Calculated properties

The etch step (*Si)2(*SiH)SiF + F2(g) → (*Si)(*SiH)SiF2 + *SiF (F2 breaking the Si-Si back bond) on Si(100)-(2×1), with one H on each dimer atom (1.18 nm² cell) was studied in r2SCAN+rVV10, where its ZPE correction to the reaction energy (separated reactants → product) equals 0.07 eV.
The etch step (*Si)2GeF2 + F(g) → (*Si)GeF3 + *Si• (F• breaking the Ge-Si back bond, from the Ge side; once the site has reacted with 1 F2) on Si0.5Ge0.5(100)-(2×1) surface, each dimer atom capped by one F (initial bond lengths at one Ge site: Ge–F 1.72 and 1.77 Å, Ge–Si 2.39 and 2.40 Å, cell area 1.22 nm²) was studied in r2SCAN+rVV10 (remark: one random arrangement of the alloy; the path was followed in a higher electronic state), where its ZPE correction to the reaction energy (separated reactants → product) equals 0.05 eV.
The etch step F2(g) → F (on 1 Hf and 1 O) + F (on 2 Hf) (F2 breaking its F-F bond) on adsorbate-free m-HfO2(001) (1.06 nm² surface cell) was studied in r2SCAN+rVV10 (remark: the surface is metastable, as it has a lower form), where its ZPE correction to the reaction energy (separated reactants → product) equals 0.06 eV.
Within r2SCAN+rVV10, the etch step (*N)3Si(NH2) + HF(g) + H2O(g) → (*N)2SiF(NH2) + *NH + H2O(g) (HF breaking the Si-N back bond, with H2O as the proton's relay) on amorphous Si3N4 with 4.3 NH2 and 4.3 NH per nm² (at the Si that starts bonded to N at 1.73, N at 1.73, N at 1.79 and N at 1.79 Å, whose 1.79 Å bond breaks, 1.16 nm² cell) (remark: its edge-sharing tetrahedra may be unusually reactive; one patch of a glass that a learned potential made; one site of one small amorphous model; the surface is metastable, as it has a lower form) is found to have a ΔE_ZPE (separated reactants → separated products) of 0.15 eV.
The reaction Br* + H* → HBr(g) (recombinative desorption) at neighbouring atoms of two dimers in one row (Ge-Br and Ge-H) on H/Ge(001)-(2×1), H-covered everywhere but the reaction site (2.56 nm² surface cell) was studied in r2SCAN+rVV10, where its ZPE(separated products) − ZPE(initial state) equals -0.07 eV.